BuPO3H2 adsorbed on TiN(111), with a full layer of O in the places of the next N (coverage 0.68 per nm², reacted: split into C4H10PO3 (on Ti) and H (on O), 1 O-H bond opened) was studied in r2SCAN+rVV10 (remark: not checked against measurements; an idealized termination; other products may be lower), where its reactive adsorption energy from the gas (negative if exothermic) equals -2.11 eV.
the WCl5 + F⁻ channel of DEA to gaseous WFCl5 was studied in PBE0-D3(BJ)//ωB97X-D3(BJ) (remark: not checked against measurements), where its minimum energy thermochemically required for the reaction at 0 K equals 0.50 eV.